monoclinic Cu₃GeO₂(PO₄)₂ (P2₁/m) / DFT (r2SCAN) / E_form -1.68 eV atom⁻¹
tetragonal LaOTeSe₂ (P4/nmm) / DFT (r2SCAN) / E_form -1.73 eV atom⁻¹
brown phase BaNd₂CuO₅ / DFT (r2SCAN) / E_form -2.86 eV atom⁻¹
hexagonal Y₃MnAlS₇ (yttrium manganese aluminum sulfide) (P6₃) / DFT (r2SCAN) / E_form -1.95 eV atom⁻¹